First-principles data

Compound; Space group; Theory; Atomic volume [Å³/atom]
skutterudite CeRu4P12; -; DFT-r2SCAN; 15.4
InAlAsSb; R3m, no. 160; PET-OMAD-S (machine-learned potential); 28.4